Computed values

formula, symmetry, case, functional, remark, result
cubic boron nitride, -, "boron vacancy defect paired with an oxygen-for-nitrogen substitution (Vac_B–O_N), charge -1, spin 1/2, about Cs symmetry, nucleus: N with 3 B at 1.51 to 1.52 Å, with the most spin", DD-PBE0 on HSE06 geometries, -, a_iso(¹⁴N) 52.8 MHz; nitrogen-14 anisotropic hyperfine parameter (A∥ − a)/2 33.1 MHz; e²Qq/h (¹⁴N) 2.22 MHz; integrated spin magnetization in the atom's Voronoi volume 0.618 electrons
wurtzite GaN, P63mc, "Nb on Ga's site, charge 0, spin 1, about C3v symmetry, nucleus: N with 4 Ga at 1.94 to 1.95 Å, 4.44 Å from the atom with the most spin, mean of 6 alike", HSE06 hybrid DFT, -, a_iso(¹⁴N) 0.76 MHz; nitrogen-14 anisotropic hyperfine parameter (A∥ − a)/2 0.10 MHz; e²Qq/h (¹⁴N) -0.10 MHz; electric field gradient asymmetry parameter 0.64; integrated spin magnetization in the atom's Voronoi volume 0.003 electrons; local p-channel spin population (PAW-sphere projection) 0.001 electrons
beta-silicon nitride, P6₃/m, "silver-for-silicon substitution (Ag_Si), charge -2, spin 1/2, about Cs symmetry, nucleus: N with 3 Si at 1.72 to 1.75 Å, 4.58 Å from the atom with the most spin", PBEsol on HSE06 geometries, -, a_iso(¹⁴N) 5.26 MHz; nitrogen-14 anisotropic hyperfine parameter (A∥ − a)/2 1.79 MHz; e²Qq/h (¹⁴N) -2.04 MHz; integrated spin magnetization in the atom's Voronoi volume 0.034 electrons
aluminum nitride (AlN), -, "nitrogen vacancy defect paired with a magnesium-for-aluminum substitution (Vac_N–Mg_Al), charge +1, spin 1/2, about Cs symmetry, nucleus: N with 4 Al at 1.84 to 1.92 Å, 1.84 Å from the atom with the most spin, mean of 2 alike", r2SCAN on HSE06 geometries, in a test radical the isotropic part was over 25% off the all-electron value, a_iso(¹⁴N) 5.28 MHz; nitrogen-14 anisotropic hyperfine parameter (A∥ − a)/2 1.40 MHz
sinoite (disilicon dinitride oxide), -, "cobalt-for-silicon substitution (Co_Si), charge +1, spin 3, about C1 symmetry, nucleus: N with 2 Si at 1.72 to 1.73 Å and 1 Co at 1.80 Å, 1.8 Å from the atom with the most spin", HSE06 hybrid DFT, -, a_iso(¹⁴N) 5.95 MHz; nitrogen-14 anisotropic hyperfine parameter (A∥ − a)/2 1.89 MHz; e²Qq/h (¹⁴N) -0.65 MHz; electric field gradient asymmetry parameter 0.61; integrated spin magnetization in the atom's Voronoi volume 0.468 electrons; s-orbital spin population in the atom's PAW sphere 0.017 electrons
monoclinic zirconia, -, "tantalum-for-zirconium substitution paired with a nitrogen-for-oxygen substitution (Ta_Zr–N_O), charge -1, spin 1/2, on the O site with 4 Zr at a mean 2.21 Å, about C1 symmetry, nucleus: N with 1 Ta at 2.11 Å and 3 Zr at 2.12 to 2.19 Å, part of the defect, 2.11 Å from the atom with the most spin", HSE06 hybrid DFT, -, a_iso(¹⁴N) -3.93 MHz; nitrogen-14 anisotropic hyperfine parameter (A∥ − a)/2 1.13 MHz; e²Qq/h (¹⁴N) 0.70 MHz; electric field gradient asymmetry parameter 0.60; integrated spin magnetization in the atom's Voronoi volume 0.029 electrons; s-orbital spin population in the atom's PAW sphere -0.002 electrons
corundum (alumina), -, "zinc-for-aluminum substitution paired with a nitrogen-for-oxygen substitution (Zn_Al–N_O), charge -1, spin 1/2, about C1 symmetry, nucleus: N with 3 Al at 1.86 to 1.94 Å and 1 Zn at 2.20 Å, part of the defect and with the most spin", r2SCAN on HSE06 geometries, in a test radical the isotropic part was over 25% off the all-electron value, a_iso(¹⁴N) 43.2 MHz; nitrogen-14 anisotropic hyperfine parameter (A∥ − a)/2 36.8 MHz
cubic diamond (carbon), -, "substitutional nitrogen paired with substitutional germanium (N_C–Ge_C), charge 0, spin 1/2, about Cs symmetry, nucleus: N with 2 C at 1.43 Å and 1 Ge at 1.73 Å, part of the defect, 2.02 Å from the atom with the most spin", PBEsol on HSE06 geometries, -, a_iso(¹⁴N) 103 MHz; nitrogen-14 anisotropic hyperfine parameter (A∥ − a)/2 9.52 MHz; e²Qq/h (¹⁴N) -3.63 MHz; integrated spin magnetization in the atom's Voronoi volume 0.183 electrons